Computed values

We ran rev-vdW-DF2 on SiH2Cl2 on (010)-oriented ScSi with a mixed Sc/Si terminating layer (crystal axes chosen so that c < a < b) (remark: some starts fell apart, so it may be short-lived) and found that its zero-point energy change on adsorption is -0.03 eV, its net Bader charge on the adsorbate is -1.30 e, its work function change on adsorption (one adsorbate per 1.16 nm²) is 1.12 eV and its highest harmonic wavenumber of the adsorbate is 2113 cm-1.
When the surface reaction CH3CH2OH_ads → CH3CHOH_ads + H_ads on single-crystal Mo(110) is calculated with RPBE//rev-vdW-DF2 (remark: not checked against measurements), the reaction energy (each species adsorbed separately) is -0.23 eV.